Computed values

DD-r2SCANH predicts that C$_{29}$H$_{23}$OP (Cc, no. 9) (at p = 2 GPa) has a computed band gap E$_g$ of 5.65 eV.
vdW-DF gives VZrS$_3$Se (Pm, no. 6) (+1.5% strain along [010], no Poisson relaxation) a net magnetic moment μ of 0.17 μB per atom.